Calculated properties

compound & space group & case & method & remark & excess energy per unit surface area vs. the bulk and free H$_2$ molecules [J/m²] \\
\hline
Ge-I & - & (001) surface, 4.3 Å layer with hydrogen surface passivation & PET-OMat-S (machine-learned potential) & - & 0.455 \\
SiGe & Iba2 & (100) surface, 13.5 Å film, hydrogen-capped & rev-vdW-DF2 & doubtful: it includes the strain energy of another functional's geometry & 0.379 \\